DFT results

PbBi$_2$MgO$_6$ [R3]
functional: r2SCAN meta-GGA
occupation n_6s per Pb atom: 0.9
barycentre of the filled part of the Pb 6s band referenced to the valence band edge E$_v$: -7.25 eV
occupation n_6p per Pb atom: 0.9
barycentre of the filled part of the Pb 6p band referenced to the valence band edge E$_v$: -3.80 eV
occupation n_6s per Bi atom: 1.8
barycentre of the filled part of the Bi 6s band referenced to the valence band edge E$_v$: -8.22 eV